Computed values

| Formula | Symmetry | Theory | Remark | Result |
|---|---|---|---|---|
| tetragonal NbAgK2O4 | I-4, #82 | DFT-PBEsol | doubtful | direction-averaged hole mass m_h (harmonic mean) 5.710 m_0 |
| Li2ReBr4Cl2 | P-1 | DFT-PBEsol | not the ground state; doubtful | direction-averaged hole mass m_h (harmonic mean) 1.833 m_0 |
| monoclinic Mo2SSe2Te | Pm, #6 | DFT-r2SCAN | - | direction-averaged hole mass m_h (harmonic mean) 1.079 m_0 |
| TaNb3N4 | Cm | DFT-r2SCAN | doubtful | direction-averaged hole mass m_h (harmonic mean) 0.190 m_0 |
| rhombohedral WLu3Y3O12 | R3, #146 | BEEF-vdW | doubtful | direction-averaged hole mass m_h (harmonic mean) 2.187 m_0 |
| monoclinic Al2BNP2 | Cm, #8 | rev-vdW-DF2 | - | direction-averaged hole mass m_h (harmonic mean) 0.393 m_0 |
| Ga2AlB2N5 | R3m | DFT-PBEsol | - | direction-averaged hole mass m_h (harmonic mean) 0.716 m_0; G_VRH 105.3 GPa; Young's modulus (Voigt–Reuss–Hill average) 274.6 GPa; C11 346.6 GPa; C12 203.8 GPa |
| monoclinic CoAlLi2O4 | P2/m, #10 | DFT-r2SCAN | - | direction-averaged hole mass m_h (harmonic mean) 3.391 m_0 |